Simulation summary

With r²SCAN on HSE06 geometries, we obtain for carbon substituting for oxygen complexed with an interstitial copper atom in monoclinic hafnium oxide (charge 0, spin 1/2, on the O site with 4 Hf at a mean 2.20 Å, about C1 symmetry, nucleus: Hf with 6 O at 2.04 to 2.31 Å and 1 C at 2.21 Å, 2.21 Å from the atom with the most spin) a net spin on the atom (in its Voronoi cell) of 0.007 electrons. With r²SCAN on HSE06 geometries, we obtain for silver substituting for silicon in 3C-silicon carbide (3C polytype, charge -2, spin 1/2, about C3v symmetry, nucleus: C with 4 Si at 1.87 to 1.90 Å, 6.4 Å from the atom with the most spin, mean of 3 alike) a net spin on the atom (in its Voronoi cell) of 0.014 electrons. With DD-PBE0 on HSE06 geometries, we obtain for Au on Si's site next to Bi on Si's site in diamond cubic Si (Fd-3m) (charge -1, spin 1/2, about C1 symmetry, nucleus: Si with 4 Si at 2.32 to 2.36 Å, 6.08 Å from the atom with the most spin) a net spin on the atom (in its Voronoi cell) of 0.020 electrons.